Simulation summary

- hexagonal Co3Si in P6_3/mmc: vdW-DF3-opt2 DOS within ~0.4 eV of EF 1.276 states/eV per atom
- tetragonal GaPd2SrSi in P4/nmm, Sb(Si), on 1 of 8 sublattice sites: r²SCAN lattice parameter a 4.361 Å, unit cell dimension c 10.23 Å, average of the 5 shortest interatomic distances from the doping site 2.732 Å, ΔV/V (per-atom volumes) 1.712 %
- orthorhombic Al3Cu2CoZrSc2 in Amm2, (010)-oriented surface, 5.7-Å-thick slab: TM (remark: doubtful: it includes the strain energy of another functional's geometry) surface energy 1.89 J/m^2
- MgGa2Se2Te2 in P1, neutral Ga vacancy (site 1 of 2), 35-atom cell: GGA-PBEsol (remark: doubtful) calculated largest gap near EF 0.299 eV
- tetragonal Fe4YbGe2 in P4_2/mnm: HSE magnetization M 1.54 Bohr magnetons per atom
- tetragonal TaVO4 in I4_1md, Zr(Ta), on 1 of 6 sublattice sites: TASK net spin magnetisation per cell 11 μB, maximum site-projected spin moment 1.981 μB
- TaZn8 in I4/mmm, (100) surface, 8.2 Å film: HISS work function φ 4.19 eV
- rhombohedral Pd2Mo in R-3m, (0001)-oriented surface, 13.5-Å-thick slab: PET-OMAD-S (machine-learned potential) surface energy 1.12 J/m^2
- orthorhombic ZnCu2Y in Pnma, (100)-oriented surface, 6.8-Å-thick slab: GGA-PBEsol DOS within ~0.2 eV of EF 0.534 states/eV per atom
- tetragonal Bi2SmO4Br in P4/mmm, neutral Br(Bi), relative to the pure elements, supercell of 32 atoms: PET-OMat-S (machine-learned potential) energy of formation 4.32 eV
- tetragonal SnCs2Br4I2 in I4/mmm, (100)-oriented surface, 4.0-Å-thick slab: AM05 (remark: doubtful: it includes the strain energy of another functional's geometry) surface energy 0.08 J/m^2
- tetragonal ZrSc2YSb2 in I4mm, (100)-oriented surface, 4.2-Å-thick slab: LDA work function φ 3.60 eV
- monoclinic Ga2In2S3Se3 in C2, (100)-oriented surface, 4.8-Å-thick slab: mBEEF calculated lowest direct band-gap energy E_dir 1.224 eV
- Nb2YB6, (10-10) slab, ~14 Å thick ({11-20} of the parent hexagonal lattice), outermost Nb replaced by Ta: GGA-PBEsol work function φ 5.22 eV
- orthorhombic Zr3GeO in Cmcm, (110)-oriented surface, 6.7-Å-thick slab: vdW-DF2 DOS within ~0.2 eV of EF 0.945 states/eV per atom
- orthorhombic Ga7BAs4Sb4 in Amm2: MACE-MPA-0 (machine-learned potential) bulk modulus B0 56 GPa
- rhombohedral YLi2O6I in R-3: LDA CBM effective mass 1.02 m₀
- orthorhombic Ni2Mo in Cmcm: r²SCAN formation energy per atom -0.05 eV/atom
- cubic Zn3Ti3N in Fd-3m: vdW-DF-cx DOS within ~0.4 eV of EF 0.720 states/eV per atom
- monoclinic SnTeS4 in C2/m, two-dimensional crystal, 5 monolayers: HSE12 (remark: doubtful: the cell may not be fully relaxed) CBM depth below vacuum 4.83 eV
- orthorhombic Zn2Hg3Te5 in Imm2: HSE12s calculated E_gap 0.77 eV
- orthorhombic Al4Co4Rh2Ru2TiTa3 in Fmm2: r²SCAN (remark: doubtful: it includes the strain energy of another functional's geometry) E_mix (ref. Ti2RuRhCo2Al2 and Ta2RuRhCo2Al2, both P-4m2) 0.351 meV per atom
- trigonal NiLi2O2 in P-3m1, (0001)-oriented surface, 4.9-Å-thick slab: HSE12s ionization energy 4.39 eV
- Ti3RuZn2 in P4/mmm: MACE-MPA-0 (machine-learned potential) mean atomic volume 15.2 A^3/atom
- LaFe2AlO6 in Imm2, (100) surface, 5.6 Å film: r²SCAN average nearest-neighbor distance ⟨dNN⟩ 1.951 Å, geometric slab thickness excluding atomic radii 4.506 Å, shortest nearest-neighbor distance 1.809 Å
- ScCu5 in P6/mmm: GGA-PBEsol elastic constant C33 241.0 GPa, elastic constant C44 50.34 GPa, polycrystalline Poisson's ratio ν (Hill average) 0.325
- trigonal MoWSe2Te2 in P-3m1, Sb(W), on 1 of 6 sublattice sites: optB88-vdW calculated E_LUMO − E_HOMO 0.000 eV
- tetragonal CrBr2 in P4_2/mnm, (001)-oriented surface, 5.6-Å-thick slab: GGA-PBEsol maximum site-projected spin moment 3.687 μB
- hexagonal Cu3Sc3SiGe2 in P-62m, (10-10)-oriented surface, 5.6-Å-thick slab: PET-OMAD-S (machine-learned potential) surface energy 1.82 J/m^2
- PbCl2-type EuCl2, (010)-oriented surface, 6.6-Å-thick slab: HSE CBM depth below vacuum 2.41 eV
- antifluorite Mg2Ge in Fm-3m, (110)-oriented surface, 11.2-Å-thick slab: rSCAN ionization energy 4.12 eV
- weberite-type GaAg2MgF7, O(F) (next to 1 Ga), on 1 of 28 sublattice sites: GGA-PBEsol calculated largest gap near EF 1.387 eV, calculated E_LUMO − E_HOMO 0.000 eV